DFT results

| formula | space group | functional | result |
|---|---|---|---|
| AgPdZr2F11 | C2/m | DFT (r2SCAN) | calculated minimum direct energy gap 1.39 eV |
| WO(PO4) | Pna2_1 | r2SCAN+U | calculated minimum direct energy gap 0.99 eV; calculated Eg^SOC 0.99 eV |
| SrO2 | C2/c | DFT (r2SCAN) | calculated minimum direct energy gap 3.97 eV |
| Ga3BN4 | Cm | DFT (r2SCAN) | calculated minimum direct energy gap 2.77 eV |